When monoclinic BiO2(111)/rhombohedral Th3N4(0001) is calculated with r2SCAN+rVV10, the interfacial work of separation is 3.69 J/m², the shortest interatomic distance across the interface is 2.26 Å and the interface dipole is 1.67 eV.

We ran r2SCAN+rVV10 on sulvanite-type Cu3TaTe4(110)/cubic TiNiSn(110) and found that its interfacial work of separation is 1.56 J/m², its shortest interatomic distance across the interface is 2.45 Å and its interface dipole is 0.644 eV.

We ran r2SCAN+rVV10 on Pnma CaTiO3(001) on Pnma GdAlO3(100), fit 4 and found that its interfacial work of separation is 3.23 J/m², its shortest interatomic distance across the interface is 1.90 Å and its interface dipole is -0.288 eV.

When rock-salt LiF(100)/tetragonal Ba2CaWO6(110) is calculated with r2SCAN+rVV10, the interfacial work of separation is 0.553 J/m², the shortest interatomic distance across the interface is 1.88 Å and the interface dipole is 0.636 eV.